Calculated properties

ZrSnS2Se2 in Pm, at 6 GPa by HSE06+D3(BJ) → density of states within about 0.2 eV of the Fermi energy 0.025 states/eV per atom
TiZrSn2As2 in P4mm, on the lattice of TiZrSn2Sb2 by vdW-DF3-opt1 → density of states within about 0.2 eV of the Fermi energy 0.563 states/eV per atom
Ba2N2Te in C2/m, monoclinic by MS-PBEl → density of states within about 0.2 eV of the Fermi energy 0.479 states/eV per atom
MgCdPt2In2 intermetallic in P-4m2, tetragonal, (001) in-plane biaxial strain of -2% by LDA → density of states within about 0.2 eV of the Fermi energy 0.406 states/eV per atom
Ir2CuGa intermetallic in Fm-3m, cubic by r2SCAN+D3(BJ) → density of states within about 0.2 eV of the Fermi energy 0.898 states/eV per atom, avg. Fermi velocity v_F 4.101 10⁵ m/s
dihafnium sulfide (Hf2S) in P-3m1, trigonal by HSE06 → density of states within about 0.2 eV of the Fermi energy 0.208 states/eV per atom, avg. Fermi velocity v_F 6.322 10⁵ m/s
molybdenum zinc carbide Mo2ZnC in P-6m2, hexagonal by BLYP → density of states within about 0.2 eV of the Fermi energy 0.511 states/eV per atom, avg. Fermi velocity v_F 2.698 10⁵ m/s
W3Mo5 intermetallic in Im-3m, cubic, in the Nb3Mo5 lattice by LDA (VWN) → density of states within about 0.2 eV of the Fermi energy 0.590 states/eV per atom